Computed values

With DFT (PBE), we obtain for monoclinic SnZnO₂ (Pm, #6) (+1.5% biaxial strain in the (001) plane) a lattice constant a of 3.651 Å, a lattice constant b of 3.490 Å, a lattice constant c of 5.157 Å, a density of 5.647 g/cm³, a mean distance to the nearest neighbour of 2.041 Å and a shortest distance from O to its first shell of neighbours of 1.995 Å.